a-In-Ga-O (cation ratio In:Ga = 2:1), In atom (bonded to 5 O; 3.74 Å from the defect) (the higher in coupling of 2 such) at an O vacancy holding two H (charge 0; as two H on metals; the missing O was bonded to 2 In and 1 Ga; nearest metals Ga at 1.9 Å, In at 2.0 Å, In at 2.1 Å, In at 3.4 Å and In at 3.8 Å) by HSE06 on r2SCAN geometries (remark: such values missed their lab check, which had only other elements; a learned potential made the glass; the structure isn't a minimum in HSE06; includes a lasting rearrangement of the glass; the sign means little, as η is near 1) => ¹¹⁵In NMR quadrupolar coupling parameter C_Q 378 MHz
a-In-Zn-O (cation ratio In:Zn = 2:1), In atom (bonded to 6 O at 2.07 to 2.38 Å) (the higher in coupling of 2 such), quenched structure 7, no defects by DFT (r2SCAN) (remark: such values missed their lab check, which had only other elements; a learned potential made the glass; the sign means little, as η is near 1) => ¹¹⁵In NMR quadrupolar coupling parameter C_Q 247 MHz, EFG asymmetry parameter η 0.97
a-In-Zn-O (cation ratio In:Zn = 5:1), In atom (bonded to 5 O; 3.89 Å from the defect) at interstitial H (charge -1; as H on metal; nearest metals In at 1.8 Å, In at 1.9 Å, In at 3.0 Å, In at 3.5 Å and Zn at 3.6 Å) by HSE06 on r2SCAN geometries (remark: such values missed their lab check, which had only other elements; a learned potential made the glass; usually not the lowest form at this charge) => ¹¹⁵In NMR quadrupolar coupling parameter C_Q 224 MHz
amorphous In-Ga-Zn oxide (In:Ga:Zn = 10:1:1), In atom (bonded to 5 O; 3.10 Å from the defect) at interstitial H (charge -1; as H on metal; nearest metals In at 1.7 Å, Zn at 2.2 Å, Ga at 3.0 Å, In at 3.1 Å and In at 3.5 Å) by DFT (r2SCAN) (remark: such values missed their lab check, which had only other elements; a learned potential made the glass; usually not the lowest form at this charge; includes a lasting rearrangement of the glass) => ¹¹⁵In NMR quadrupolar coupling parameter C_Q 209 MHz, EFG asymmetry parameter η 0.40
amorphous In-Ga-Zn oxide (In:Ga:Zn = 3:2:1), In atom (bonded to 5 O at 2.03 to 2.28 Å), defect-free, quenched sample 8 by HSE06 on r2SCAN geometries (remark: such values missed their lab check, which had only other elements; a learned potential made the glass) => ¹¹⁵In NMR quadrupolar coupling parameter C_Q 271 MHz